Calculated properties

MgCuCr4Se8 (space group F-43m)
functional: PET-OMat-S (machine-learned potential)
transverse wave speed cT in a polycrystalline solid: 2.214 km s⁻¹
elastic Debye temperature θD: 267.2 K